Calculated properties

At the DFT-r2SCAN level, Al5MgLa6 (space group Cmmm, No. 65) shows a La 5d partial density of states at the Fermi level per eV per La atom of 0.64, a La 4f partial density of states at the Fermi level per eV per La atom of 0.081 and an Al 3p partial density of states at the Fermi level per eV per Al atom of 0.28.
At the DFT-r2SCAN level, V4FeRu5 (space group P4/mmm) shows a V 3d partial density of states at the Fermi level per eV per V atom of 1.31, a Fe 3d partial density of states at the Fermi level per eV per Fe atom of 0.85 and a Ru 4d partial density of states at the Fermi level per eV per Ru atom of 0.47.
According to DFT-r2SCAN, MnAu5Sb (space group P4/mmm) has a Mn 3d partial density of states at the Fermi level per eV per Mn atom of 0.30, an Au 5d partial density of states at the Fermi level per eV per Au atom of 0.11, a Sb 5s partial density of states at the Fermi level per eV per Sb atom of 0.056 and a Sb 5p partial density of states at the Fermi level per eV per Sb atom of 0.68.
At the DFT-r2SCAN level, AlGaCo2 (space group P4/mmm, No. 123) shows a Co 3d partial density of states at the Fermi level per eV per Co atom of 0.42, a Ga 4s partial density of states at the Fermi level per eV per Ga atom of 0.009, a Ga 4p partial density of states at the Fermi level per eV per Ga atom of 0.10 and an Al 3p partial density of states at the Fermi level per eV per Al atom of 0.10.
According to DFT-r2SCAN, Ta4CuGaC2 (space group P-6m2) has a Ta 5d partial density of states at the Fermi level per eV per Ta atom of 0.64, a Cu 3d partial density of states at the Fermi level per eV per Cu atom of 0.18, a Ga 4s partial density of states at the Fermi level per eV per Ga atom of 0.006, a Ga 4p partial density of states at the Fermi level per eV per Ga atom of 0.078 and a C 2p partial density of states at the Fermi level per eV per C atom of 0.052.
At the DFT-r2SCAN level, Fe4LaP12 (space group Im-3, No. 204) shows a La 5d partial density of states at the Fermi level per eV per La atom of 0.072, a La 4f partial density of states at the Fermi level per eV per La atom of 0.22, a Fe 3d partial density of states at the Fermi level per eV per Fe atom of 0.82 and a P 3p partial density of states at the Fermi level per eV per P atom of 0.24.
According to DFT-r2SCAN, SnV3C (space group Cmcm, No. 63) has a V 3d partial density of states at the Fermi level per eV per V atom of 0.58, a Sn 5s partial density of states at the Fermi level per eV per Sn atom of 0.008, a Sn 5p partial density of states at the Fermi level per eV per Sn atom of 0.079 and a C 2p partial density of states at the Fermi level per eV per C atom of 0.035.
At the DFT-r2SCAN level, Mg2FeRh4Sn (space group P4/mmm) shows a Fe 3d partial density of states at the Fermi level per eV per Fe atom of 0.38, a Rh 4d partial density of states at the Fermi level per eV per Rh atom of 0.19, a Sn 5s partial density of states at the Fermi level per eV per Sn atom of 0.037 and a Sn 5p partial density of states at the Fermi level per eV per Sn atom of 0.14.
According to DFT-r2SCAN, Al3NiCa2 (space group R-3m, No. 166) has a Ca 3d partial density of states at the Fermi level per eV per Ca atom of 0.41, a Ni 3d partial density of states at the Fermi level per eV per Ni atom of 0.59 and an Al 3p partial density of states at the Fermi level per eV per Al atom of 0.39.
According to DFT-r2SCAN, Pd7In5 (space group C2/m) has a Pd 4d partial density of states at the Fermi level per eV per Pd atom of 0.22, an In 5s partial density of states at the Fermi level per eV per In atom of 0.085 and an In 5p partial density of states at the Fermi level per eV per In atom of 0.36.
At the DFT-r2SCAN level, Zr2CuAl3 (space group R-3m) shows a Zr 4d partial density of states at the Fermi level per eV per Zr atom of 1.05, a Cu 3d partial density of states at the Fermi level per eV per Cu atom of 0.12 and an Al 3p partial density of states at the Fermi level per eV per Al atom of 0.19.
According to DFT-r2SCAN, Sn4RhNiBa2 (space group Amm2, No. 38) has a Ba 5d partial density of states at the Fermi level per eV per Ba atom of 0.36, a Ni 3d partial density of states at the Fermi level per eV per Ni atom of 0.52, a Rh 4d partial density of states at the Fermi level per eV per Rh atom of 0.53, a Sn 5s partial density of states at the Fermi level per eV per Sn atom of 0.038 and a Sn 5p partial density of states at the Fermi level per eV per Sn atom of 0.38.